Computed values

Q: What does r2SCAN meta-GGA give for Sc10Sb3Te3 (P-62m, no. 189)?
A: The elastic constant C11 is 143 GPa, the elastic constant C12 is 65.5 GPa, the elastic constant C13 is 32.5 GPa, the elastic constant C33 is 149 GPa and the elastic constant C44 is 34.7 GPa.

Task: estimate the r2SCAN+rVV10 result for Sr2AuP2 (C2/m, no. 12).
Answer: elastic constant C11 106 GPa, elastic constant C12 27.5 GPa, elastic constant C13 46.6 GPa, elastic constant C22 145 GPa, elastic constant C23 39.6 GPa and elastic constant C33 99.4 GPa

Task: estimate the r2SCAN+U result for YCrTiO5 (Pbam, no. 55).
Answer: elastic constant C44 83.4 GPa, elastic constant C55 89.8 GPa and elastic constant C66 87.9 GPa

Q: What does r2SCAN meta-GGA give for La2AgAl3Ge4 (P-4m2, no. 115)?
A: The elastic constant C11 is 107 GPa, the elastic constant C12 is 64.9 GPa, the elastic constant C13 is 52.8 GPa, the elastic constant C33 is 139 GPa, the elastic constant C44 is 34.0 GPa and the elastic constant C66 is 6.8 GPa.

Task: estimate the r2SCAN meta-GGA result for BaSnNb2O8 (C2/m, no. 12).
Answer: elastic constant C44 36.1 GPa, elastic constant C55 25.2 GPa, elastic constant C66 22.3 GPa, elastic constant C15 -20.9 GPa, elastic constant C25 -8.9 GPa and elastic constant C35 -9.4 GPa

Q: What does r2SCAN+rVV10 give for C15H8Br2N2 (P-1)?
A: The elastic constant C24 is 0.4 GPa, the elastic constant C25 is -1.2 GPa, the elastic constant C26 is -0.9 GPa, the elastic constant C34 is 0.8 GPa, the elastic constant C35 is -5.2 GPa and the elastic constant C36 is -1.7 GPa.

Task: estimate the r2SCAN meta-GGA result for AgInP2O7 (P21/c).
Answer: elastic constant C11 160 GPa, elastic constant C12 60.8 GPa, elastic constant C13 69.1 GPa, elastic constant C22 84.3 GPa, elastic constant C23 60.4 GPa and elastic constant C33 128 GPa

Task: estimate the r2SCAN meta-GGA result for LaYNiPt (Amm2, no. 38).
Answer: elastic constant C11 108 GPa, elastic constant C12 71.5 GPa, elastic constant C13 78.3 GPa, elastic constant C22 105 GPa, elastic constant C23 59.6 GPa and elastic constant C33 113 GPa

Q: What does r2SCAN meta-GGA give for Sr2MgZn2 (Immm, no. 71)?
A: The elastic constant C44 is 16.6 GPa, the elastic constant C55 is 20.5 GPa and the elastic constant C66 is 21.3 GPa.

Q: What does r2SCAN+rVV10 give for Na2Cu(C5O5)2·6H2O (P-1, no. 2)?
A: The elastic constant C11 is 30.5 GPa, the elastic constant C12 is 17.2 GPa, the elastic constant C13 is 14.8 GPa, the elastic constant C22 is 124 GPa, the elastic constant C23 is 31.1 GPa and the elastic constant C33 is 51.6 GPa.

Task: estimate the r2SCAN meta-GGA result for GaRhF6 (R-3, no. 148).
Answer: elastic constant C11 97.4 GPa, elastic constant C12 2.7 GPa, elastic constant C13 47.7 GPa, elastic constant C33 128 GPa, elastic constant C44 70.8 GPa and elastic constant C14 -32.1 GPa

Task: estimate the r2SCAN meta-GGA result for ordered Zr2Sn0.5Ge0.5C (P-6m2, no. 187).
Answer: elastic constant C11 257 GPa, elastic constant C12 75.1 GPa, elastic constant C13 95.8 GPa, elastic constant C33 264 GPa and elastic constant C44 101 GPa

Task: estimate the r2SCAN meta-GGA result for Zr5Ni (P4/mmm, no. 123).
Answer: elastic constant C11 175 GPa, elastic constant C12 56.2 GPa, elastic constant C13 85.8 GPa, elastic constant C33 127 GPa, elastic constant C44 50.2 GPa and elastic constant C66 26.9 GPa

Q: What does r2SCAN meta-GGA give for Zr3Pt3Zn2Al (Amm2, no. 38)?
A: The elastic constant C11 is 183 GPa, the elastic constant C12 is 138 GPa, the elastic constant C13 is 143 GPa, the elastic constant C22 is 248 GPa, the elastic constant C23 is 116 GPa and the elastic constant C33 is 244 GPa.

Task: estimate the r2SCAN+rVV10 result for CdSbP (C2, no. 5).
Answer: elastic constant C44 6.3 GPa, elastic constant C55 34.9 GPa, elastic constant C66 33.8 GPa, elastic constant C15 -6.4 GPa, elastic constant C25 2.1 GPa and elastic constant C35 -15.1 GPa

Task: estimate the r2SCAN meta-GGA result for PdP3 (Im-3, no. 204).
Answer: elastic constant C11 202 GPa, elastic constant C12 71.7 GPa and elastic constant C44 54.2 GPa

Task: estimate the r2SCAN meta-GGA result for Ti2Nb5Mo4 (C2/m, no. 12).
Answer: elastic constant C44 16.8 GPa, elastic constant C55 50.4 GPa, elastic constant C66 37.0 GPa, elastic constant C15 3.5 GPa, elastic constant C25 7.5 GPa and elastic constant C35 16.1 GPa

Task: estimate the r2SCAN meta-GGA result for Mn3Fe (P4/mmm, no. 123).
Answer: elastic constant C11 225 GPa, elastic constant C12 -2.6 GPa, elastic constant C13 59.5 GPa, elastic constant C33 127 GPa, elastic constant C44 101 GPa and elastic constant C66 47.6 GPa

Task: estimate the r2SCAN meta-GGA result for Mg7Mn (P-6m2, no. 187).
Answer: elastic constant C11 77.8 GPa, elastic constant C12 30.5 GPa, elastic constant C13 19.1 GPa, elastic constant C33 87.2 GPa and elastic constant C44 29.6 GPa

Q: What does r2SCAN+rVV10 give for C14H12F2MnO6 (P21/c, no. 14)?
A: The elastic constant C11 is 33.7 GPa, the elastic constant C12 is 16.2 GPa, the elastic constant C13 is 19.2 GPa, the elastic constant C22 is 33.5 GPa, the elastic constant C23 is 18.5 GPa and the elastic constant C33 is 34.5 GPa.

Q: What does r2SCAN+rVV10 give for C6H18Cl2N18NiO4 (P3, no. 143)?
A: The elastic constant C15 is 0.3 GPa.

Q: What does r2SCAN meta-GGA give for Ag9InGa2 (P4/mmm)?
A: The elastic constant C11 is 104 GPa, the elastic constant C12 is 93.4 GPa, the elastic constant C13 is 88.3 GPa, the elastic constant C33 is 105 GPa, the elastic constant C44 is 38.2 GPa and the elastic constant C66 is 43.3 GPa.

Q: What does r2SCAN meta-GGA give for Ti3Ni2Ir2 (C2/m, no. 12)?
A: The elastic constant C11 is 308 GPa, the elastic constant C12 is 179 GPa, the elastic constant C13 is 157 GPa, the elastic constant C22 is 264 GPa, the elastic constant C23 is 190 GPa and the elastic constant C33 is 275 GPa.

Task: estimate the r2SCAN+rVV10 result for C8H6N2O2 (P-1).
Answer: elastic constant C24 -3.0 GPa, elastic constant C25 -4.4 GPa, elastic constant C26 -8.0 GPa, elastic constant C34 -4.9 GPa, elastic constant C35 -6.2 GPa and elastic constant C36 -3.1 GPa

Task: estimate the r2SCAN meta-GGA result for W2CoB2 (Immm).
Answer: elastic constant C11 594 GPa, elastic constant C12 244 GPa, elastic constant C13 252 GPa, elastic constant C22 644 GPa, elastic constant C23 180 GPa and elastic constant C33 637 GPa

Task: estimate the r2SCAN meta-GGA result for Na2Ti6O13 (C2/m, no. 12).
Answer: elastic constant C11 149 GPa, elastic constant C12 82.0 GPa, elastic constant C13 85.5 GPa, elastic constant C22 265 GPa, elastic constant C23 97.1 GPa and elastic constant C33 283 GPa

Q: What does r2SCAN+rVV10 give for Zr2Te (C2/m)?
A: The elastic constant C46 is -1.2 GPa.

Task: estimate the r2SCAN meta-GGA result for YCuC (C2/m).
Answer: elastic constant C46 20.9 GPa

Task: estimate the r2SCAN+U+rVV10 result for AgCrF6 (P-1).
Answer: elastic constant C24 7.4 GPa, elastic constant C25 -13.6 GPa, elastic constant C26 -1.7 GPa, elastic constant C34 -12.3 GPa, elastic constant C35 7.6 GPa and elastic constant C36 -2.3 GPa

Task: estimate the r2SCAN meta-GGA result for Y2Cu6Ga (P-3m1).
Answer: elastic constant C11 146 GPa, elastic constant C12 71.4 GPa, elastic constant C13 92.3 GPa, elastic constant C33 151 GPa, elastic constant C44 37.1 GPa and elastic constant C14 22.9 GPa

Q: What does r2SCAN meta-GGA give for NaBaB5O9 (P21/c, no. 14)?
A: The elastic constant C44 is 14.7 GPa, the elastic constant C55 is 24.3 GPa, the elastic constant C66 is 34.4 GPa, the elastic constant C15 is 23.7 GPa, the elastic constant C25 is 4.3 GPa and the elastic constant C35 is -1.3 GPa.

Task: estimate the r2SCAN meta-GGA result for Y4SiAsSe2 (P2/m, no. 10).
Answer: elastic constant C11 143 GPa, elastic constant C12 39.0 GPa, elastic constant C13 48.9 GPa, elastic constant C22 143 GPa, elastic constant C23 49.8 GPa and elastic constant C33 127 GPa